Calculated properties

Calculations on OH adsorbed on Sc/Si-terminated ScSi(010) (axes c < a < b) with rev-vdW-DF2 yield a d(O_ads–Sc_surf), shortest of 2.18 Å and a d(O–H) in the adsorbate of 0.98 Å.